Computed values

DD-r2SCAN predicts that La-site Sb in hexagonal lanthanum oxide (ground-state structure at each charge state q) (remark: not checked against measurements) has a transition level ε(0/−2) measured from the VBM of 4.58 eV, a d(ET − EV)/dp, 0/-2 level of 60 meV/GPa and a rate of change with pressure of EC − ET for the (0/-2) level of -57 meV/GPa.
r²SCAN gives Al-site Os in alpha-alumina (R-3c) (total spin moment of 3 μB in the +2 charge state and 2 μB in the +1 charge state) (remark: this method missed its lab check) a transition level ε(+2/+1) measured from the VBM of 1.68 eV and a transition level ε(+2/+1) measured down from the CBM of 5.47 eV.
HSE gives a lone Se adatom on free-standing phosphorene-like (puckered) monolayer GeSe (remark: one charge is never the lowest in HSE06 (negative U); such values missed their lab check) a transition level ε(0/−1) measured from the VBM of 1.63 eV, a transition level ε(0/−1) measured down from the CBM of 0.28 eV and a vacuum-aligned ε(0/-1) of -3.48 eV.
DD-PBE0 on r2SCAN geometries gives an Co atom inserted into amorphous Al2O3 (averaged over cells with only the lowest-energy site of each counted) (remark: not checked against measurements; a learned potential made the glass; an electronic state is unsure) a transition level ε(+3/+2) measured from the VBM of 1.12 eV.
DD-RSH-CAM predicts that interstitial Mn in wurtzite ZnO (P63mc) (remark: a lower state may be missing; less sure for a partly filled d or f shell; the host's gap may be too wide; this method missed its lab check) has a transition level ε(+3/+2) measured from the VBM of 0.90 eV and a transition level ε(+3/+2) measured down from the CBM of 3.04 eV.
r²SCAN predicts that the P-H pair (P_Si–H_i) in β-silicon nitride (total spin moment of 0 μB in the 0 charge state and 1 μB in the -1 charge state) (remark: it has rearranged away from the named sites; one charge is never the lowest (negative U); this method missed its lab check) has a transition level ε(0/−1) measured from the VBM of 3.76 eV and a transition level ε(0/−1) measured down from the CBM of 1.23 eV.
DD-r2SCAN predicts that Mg-site Mn in magnesium oxide (MgO) (ground-state structure at each charge state q) (remark: not checked against measurements) has a transition level ε(+2/+1) measured from the VBM of 2.28 eV, a d(ET − EV)/dp, +2/+1 level of 3 meV/GPa and a rate of change with pressure of EC − ET for the (+2/+1) level of 62 meV/GPa.
r²SCAN predicts that the C-H pair (C_i–H_i) in silicon (Si) (total spin moment of 0 μB in the +1 charge state and 1 μB in the 0 charge state) (remark: this method missed its lab check) has a transition level ε(+1/0) measured from the VBM of 0.31 eV and a transition level ε(+1/0) measured down from the CBM of 0.46 eV.
HISS gives P on O's site in monoclinic HfO2 (P21/c) (on the O site with 3 Hf neighbours at a mean 2.08 Å, net spin 0 μB at charge +5 and 1 μB at charge +4, in a metastable form at charge +4) (remark: it has rearranged away from the named sites; one charge is never the lowest (negative U); an unsure charge correction; this method missed its lab check) a transition level ε(+5/+4) measured from the VBM of 3.77 eV and a transition level ε(+5/+4) measured down from the CBM of 2.80 eV.
DD-r2SCAN gives the Cu-O pair (Cu_Ga–O_As) in gallium arsenide (GaAs) (ground-state structure at each charge state q) a transition level ε(0/−1) measured from the VBM of 0.26 eV, a d(ET − EV)/dp, 0/-1 level of -4 meV/GPa and a rate of change with pressure of EC − ET for the (0/-1) level of 117 meV/GPa.
r2SCAN+rVV10 on r2SCAN geometries gives an interstitial Ru atom in Si-rich hydrogenated amorphous silicon nitride (a-SiN:H) containing 13 at.% H (averaged over cells with only the lowest-energy site of each counted) (remark: not checked against measurements; the glass is a bond-switching model; a charge between them is left out, as it didn't stay on the guest; inside a band) a transition level ε(+4/+2) measured from the VBM of -0.59 eV.
G₀W₀@r2SCAN + r2SCAN relaxation energies gives Zn on Ta's site in B-Ta2O5 (C2/c) (remark: the host's gap is unsure; the carriers probably lie mostly on the host's atoms; not converged with the cell's size; not checked against measurements) a transition level ε(+2/+1) measured from the VBM of 1.03 eV.